Computed values

Within PBE, Ta₃SbS₁₀ (P4mm) is found to have a D(E) averaged from about 0.4 eV below to about 0.4 eV above EF of 0.291 states/eV per atom.
Ni₃Co₂Si₁₀ (R3̄m) (+1.5% strain along [0001], no Poisson relaxation) was studied in PBEsol, where its D(E) averaged from about 0.4 eV below to about 0.4 eV above EF equals 0.196 states/eV per atom, its strain energy per atom equals 2.665 meV atom⁻¹ and its tension-positive uniaxial stress equals 4.460 GPa.
Ti₇ZrN₈ (P2/m) (uniaxial [001] strain of +1.2%) was studied in AM05, where its D(E) averaged from about 0.4 eV below to about 0.4 eV above EF equals 0.392 states/eV per atom.
Nb2W2S5Se3 (P3m1) was studied in PBE (remark: doubtful), where its D(E) averaged from about 0.4 eV below to about 0.4 eV above EF equals 0.373 states/eV per atom.
Within rev-vdW-DF2, W3NbS4Se4 (P-6m2) (remark: doubtful) is found to have a D(E) averaged from about 0.4 eV below to about 0.4 eV above EF of 0.226 states/eV per atom.
Mo5TiN6 (P-3m1) was studied in PBE, where its D(E) averaged from about 0.4 eV below to about 0.4 eV above EF equals 0.643 states/eV per atom.
Al₂Nb₃Hf₃C₄ (P3m1) (under 6 GPa) was studied in PBEsol, where its D(E) averaged from about 0.4 eV below to about 0.4 eV above EF equals 0.314 states/eV per atom.
MoNbN₂ (P6̄) (uniaxial [112̄0] strain of -1.5%) was studied in rev-vdW-DF2, where its D(E) averaged from about 0.4 eV below to about 0.4 eV above EF equals 0.519 states/eV per atom.
Within PBEsol, Co3PtSi8 (C2/m) (on the lattice of Co3NiSi8) is found to have a D(E) averaged from about 0.4 eV below to about 0.4 eV above EF of 0.251 states/eV per atom.
Within PBEsol, MnFeLiO₄ (Imma) is found to have a D(E) averaged from about 0.4 eV below to about 0.4 eV above EF of 0.533 states/eV per atom, a degree of spin polarisation around EF of -44.25 % and a largest atomic spin magnetic moment of 2.625 μ_B.
Within rSCAN, SnSi₂CGe₂ (P3m1) (remark: doubtful) is found to have a D(E) averaged from about 0.4 eV below to about 0.4 eV above EF of 0.092 states/eV per atom.
In₈CuAg₃ (C222) (-4.5% biaxial strain parallel to (001)) was studied in LDA (remark: doubtful), where its D(E) averaged from about 0.4 eV below to about 0.4 eV above EF equals 0.350 states/eV per atom.
ZrHfCN (Cm) (uniaxial [100] strain of -1.6%) was studied in LDA, where its D(E) averaged from about 0.4 eV below to about 0.4 eV above EF equals 0.230 states/eV per atom, its strain energy per atom equals 4.311 meV atom⁻¹ and its tension-positive uniaxial stress equals -7.010 GPa.
Within revPBE, V₄TaHfN₆ (P3m1) is found to have a D(E) averaged from about 0.4 eV below to about 0.4 eV above EF of 0.716 states/eV per atom.
Within PBE, skutterudite Ru₄LaAs₁₂ (remark: doubtful) is found to have a D(E) averaged from about 0.4 eV below to about 0.4 eV above EF of 0.271 states/eV per atom.
Within PBEsol, WS₂ (P2₁/c) is found to have a D(E) averaged from about 0.4 eV below to about 0.4 eV above EF of 0.257 states/eV per atom and a total energy with respect to the P42/mnm structure of -121.2 meV atom⁻¹.
Within r2SCAN, Tl2Pb2FeO6 (I4/mmm) is found to have a D(E) averaged from about 0.4 eV below to about 0.4 eV above EF of 0.285 states/eV per atom, a degree of spin polarisation around EF of -0.23 % and a largest atomic spin magnetic moment of 2.981 μ_B.
Within PBEsol, alpha-HFeO₂ (in the ferromagnetic phase) (remark: doubtful) is found to have a D(E) averaged from about 0.4 eV below to about 0.4 eV above EF of 0.651 states/eV per atom and a degree of spin polarisation around EF of -21.79 %.
Within LDA, SnCd₈SiGe₂ (I4/mmm) is found to have a D(E) averaged from about 0.4 eV below to about 0.4 eV above EF of 0.258 states/eV per atom.
Within PBEsol, Ni₈Ge₃Si (Imm2) (under 12 GPa) is found to have a D(E) averaged from about 0.4 eV below to about 0.4 eV above EF of 0.499 states/eV per atom.
Within PBEsol, CuAg₂Co₉ (Pm) ([100]–[010] shear strain: +1.5%) is found to have a D(E) averaged from about 0.4 eV below to about 0.4 eV above EF of 0.965 states/eV per atom, a degree of spin polarisation around EF of -60.99 %, a largest atomic spin magnetic moment of 1.681 μ_B, a strain energy per atom of 0.621 meV atom⁻¹ and a τ of 1.131 GPa.
Within PBEsol, HfZrN2 (P-3m1) (P-3m1 order with 12% unlike pairs) is found to have a D(E) averaged from about 0.4 eV below to about 0.4 eV above EF of 0.266 states/eV per atom.
Within PBE, CuAg₂Co₃ (P3m1) (-1.6% biaxial strain parallel to (0001)) is found to have a D(E) averaged from about 0.4 eV below to about 0.4 eV above EF of 0.782 states/eV per atom, a degree of spin polarisation around EF of -58.35 %, a largest atomic spin magnetic moment of 1.729 μ_B, a strain energy per atom of 6.685 meV atom⁻¹ and a mean in-plane stress (negative in compression) of -5.277 GPa.
SnWSe₄ (Pmn2₁) was studied in PBEsol+SOC, where its D(E) averaged from about 0.4 eV below to about 0.4 eV above EF equals 0.429 states/eV per atom.